First-principles data

* Rb₂Ca₆Si₄O₁₅ (P2/c): hybrid DFT (HSE06) calculated least direct gap 6.67 eV
* MnFeB₃ (Cmcm), (131) surface: RPBE adsorption energy of O by RPBE -0.514 eV